Calculated properties

The (1 0 0) surface plane of MgAlO₅P (space group P2₁/c, No. 14) (outermost layer Mg, subsurface O, from the bulk band edges) was studied in hybrid DFT (HSE06), where its E_vac − E_VBM equals 8.36 eV.

Within hybrid DFT (HSE06), Be hopping between interstitial positions in θ-Al₂O₃ (space group C2/m, No. 12) (2+ charge state) is found to have a migration barrier along [0 1 0] of 0.80 eV.

Co₅Ba₅O₁₄ (space group C2, No. 5) was studied in r²SCAN+U, where its NN Co–O separation equals 1.74 angstrom and its NN Ba–O separation equals 2.63 angstrom.

Sn substituting for As (SnAs) in CdAs₂ (space group I4₁22, No. 98) was studied in r²SCAN+rVV10 with HSE06 band edges (remark: further charges may be stable), where its unpaired electron count at charge 0 equals 1 and its unpaired electron count at charge -1 equals 0.00.

Within DFT (r2SCAN), Zn migration by the interstitial mechanism in WS2 (space group P63/mmc) (bulk 2H, charge 0) is found to have a migration energy barrier E_m parallel to the (0 0 1) plane of 1.07 eV.

Hg on the Ag site (HgAg) in HgCuAgGeS₄ (space group I4̄, No. 82) was studied in r²SCAN with HSE06 band edges, where its trap level E_t − E_v (1+/0) equals 1.03 eV and its trap depth E_c − E_t (1+/0) equals 0.01 eV.

The vacancy-Al pair (VGa–AlGa) in ZnGaInO₄ (space group P2/m, No. 10) (alloy with ordered site occupancy) was studied in DFT (r2SCAN) (remark: Al_Ga–v_Ga can rearrange into a lower defect), where its trap level E_t − E_v (2-/3-) equals 0.98 eV.

Within DFT (r2SCAN), the (001) surface of ZrMoGe (space group Pnma) (ending in Zr over Ge) is found to have a work function φ of 4.15 eV.

Vanadium substituting for In in InN (Δμ from equilibrium with the host's decomposition products) was studied in r²SCAN with HSE06 band edges (remark: further charges may be stable; Its formation energy is below zero at every Fermi level, so either the crystal takes up this defect in bulk, or a competing phase that would limit it isn't listed), where its defect formation energy ΔH_D,q (q = +2, E_F = E_V) equals -1.96 eV and its defect formation energy ΔH_D,q (q = +1, E_F = E_V) equals -1.30 eV.

Within DFT (r2SCAN), the (0 0 1) surface plane of double perovskite OsInCa₂O₆ (outermost layer 2 O, subsurface InOs, from the bulk band edges) is found to have an EA of 3.87 eV.

The H-vacancy pair (Hᵢ–V(Hf)) in HfO₂ (space group Pca2₁, No. 29) was studied in hybrid DFT (HSE06) (remark: the host may rearrange around v_Hf–H_i(+2); a lower state of v_Hf–H_i(+2) may be missing; v_Hf(0) can rearrange into a lower defect; the host may rearrange around v_Hf(0); v_Hf can rearrange into a lower defect), where its association energy (energy released on pairing) for V(Hf) (q = 0) + Hᵢ (q = +1) + h⁺ -> (V(Hf)–Hᵢ) (q = +2) equals 1.64 eV.

Within hybrid DFT (HSE06), a random substitutional alloy of Ge₀.₂₅Sn₀.₇₅Se (space group Pnma, No. 62) is found to have a theoretical bandgap of 1.13 eV.

Within DFT (r2SCAN), the (1 1 0) surface plane of IrCr₃N (space group Pm3̄m, No. 221) (outermost layer 2 Cr, subsurface CrIrN and, on the other side, outermost layer CrIrN, subsurface 2 Cr) is found to have a mean surface energy γ of 2.51 J m-2 and an average isotropic surface stress (positive = tensile) of 1.6 N/m.

As measured, Te (P3121) has an electron affinity of 4.6 eV. Within r²SCAN+rVV10, the (112̄0) surface plane of Te (space group R3̄, No. 148) (outermost layer Te, subsurface Te and Te, from the bulk band edges) is found to have an EA of 4.15 eV.

Strontium dissolved at low concentration in ZrTe (space group P6̄m2, No. 187) was studied in DFT (r2SCAN) (remark: it replaces Zr; with a chemical potential of -0.74 eV for the replaced atom), where its heat of solution with respect to the pure elemental solute equals -0.30 eV.

Within r²SCAN+rVV10 with HSE06 band edges, Re substituting for Mo (ReMo) in MoW₇Se₁₆ (space group P6̄m2, No. 187) is found to have a trap level E_t − E_v (1+/0) of 1.01 eV, a trap depth E_c − E_t (1+/0) of 0.48 eV, a trap level E_t − E_v (0/1-) of 1.37 eV and a trap depth E_c − E_t (0/1-) of 0.11 eV.

The (1 0 0) surface plane of MnSr₂Si₂O₇ melilite (outermost layer O, subsurface Sr) was studied in r²SCAN+U, where its specific surface energy equals 1.26 J m-2.

Within r²SCAN+rVV10 with HSE06 band edges, a Hg vacancy (VHg) in Zn₃HgTe₄ (space group Pmn2₁, No. 31) (at the allowed chemical potentials that minimize its formation energy) (remark: further charges may be stable) is found to have a defect formation energy ΔH_D,q (q = +3, E_F = E_V) of 2.61 eV, a defect formation energy ΔH_D,q (q = +2, E_F = E_V) of 2.31 eV, a defect formation energy ΔH_D,q (q = 0, E_F = E_V) of 1.85 eV, a defect formation energy ΔH_D,q (q = -1, E_F = E_V) of 1.97 eV and a defect formation energy ΔH_D,q (q = -2, E_F = E_V) of 2.18 eV.

Within hybrid DFT (HSE06), the H-B pair (Hᵢ–B(C)) in zinc blende SiC is found to have an association energy (energy released on pairing) for p-type limit, E_F = E_v of 0.86 eV, an association energy (energy released on pairing) for E_F = E_v + E_g/2 of 1.68 eV, an association energy (energy released on pairing) for n-type limit, E_F = E_c of 0.71 eV and an association energy (energy released on pairing) for neutral pair from neutral constituents of 3.24 eV.

Ti substituting for Nb (TiNb) in NbLi₄KO₅ (space group P1̄, No. 2) was studied in hybrid DFT (HSE06), where its trap level E_t − E_v (0/1-) equals 1.29 eV and its trap depth E_c − E_t (0/1-) equals 4.31 eV.

Within DFT (r2SCAN), the (110) surface of Mo2RuB2 (space group Pnnm) (ending in Ru over Mo) is found to have a work function φ of 4.15 eV.

The (112̄0) surface plane of Al₂GaAgSc₄ (space group R3̄m, No. 166) (outermost layer Al2GaAgSc4, subsurface Al2GaAgSc4) was studied in DFT (r2SCAN), where its work function φ equals 3.97 eV.

Interstitial Ge (Geᵢ) in chalcopyrite-type ZnGeP₂ was studied in r²SCAN with HSE06 band edges, where its trap level E_t − E_v (2+/0) equals 0.83 eV, its trap depth E_c − E_t (2+/0) equals 1.06 eV, its trap level E_t − E_v (0/1-) equals 1.60 eV, its trap depth E_c − E_t (0/1-) equals 0.29 eV, its trap level E_t − E_v (1-/2-) equals 1.62 eV and its trap depth E_c − E_t (1-/2-) equals 0.26 eV.

The (1 0 0) surface plane of InZr (space group P4/mmm, No. 123) (outermost layer half a layer of In, subsurface Zr) was studied in DFT (r2SCAN), where its mean in-plane tensile surface stress equals 0.9 N/m.

The (0 1 1) surface plane of Nb₂MgO₄ (space group Pbcm, No. 57) (outermost layer half a layer of Nb, subsurface 2 O, from the bulk band edges) was studied in DFT (r2SCAN), where its EA equals 1.96 eV.

Within DFT (r2SCAN), the (010) surface of Cs2U2O7 (space group C2/m) (ending in Cs2U2O7 over Cs2U2O7, from the bulk band edges) is found to have an E_vac − E_VBM of 4.57 eV.

The (101̄3) surface plane of SnPt₂Tb (space group P6₃/mmc, No. 194) (outermost layer TbPt₂, subsurface Sn) was studied in DFT (r2SCAN), where its work function φ equals 3.77 eV.

Within r²SCAN+rVV10, the (0001) surface plane of tetradymite-type Bi₂Te₂Se (space group R3̄m, No. 166) (outermost layer Te, subsurface Bi, from the bulk band edges) is found to have an EA of 4.65 eV.

A random alloy of RhAl0.5Mn0.5 (space group Pm-3m) was studied in DFT (r2SCAN), where its average magnitude of the local Rh spin moment (atomic spheres) equals 0.09 μB and its average magnitude of the local Mn spin moment (atomic spheres) equals 3.91 μB.

Within hybrid DFT (HSE06), the vacancy-Ga pair (VAs–GaAs) in GaAs (remark: Ga_As–v_As can rearrange into a lower defect; v_As can rearrange into a lower defect) is found to have an association energy (energy released on pairing) for p-type limit, E_F = E_v of 0.43 eV, an association energy (energy released on pairing) for E_F = E_v + E_g/2 of 0.86 eV and an association energy (energy released on pairing) for neutral pair from neutral constituents of 1.24 eV.

Within hybrid DFT (HSE06), Zr substituting for La (ZrLa) in La₂Si₂O₇ (space group C2/m, No. 12) is found to have a trap level E_t − E_v (1+/0) of 5.22 eV, a trap depth E_c − E_t (1+/0) of 1.00 eV, a trap level E_t − E_v (0/1-) of 6.22 eV and a trap depth E_c − E_t (0/1-) of 0.01 eV.

Within DFT (r2SCAN), the F-Ca pair (FO–CaZr) in baddeleyite (ZrO₂) is found to have an association energy (energy released on pairing) for Ca(Zr) (q = -2) + F(O) (q = +1) -> (Ca(Zr)–F(O)) (q = -1) of 0.86 eV.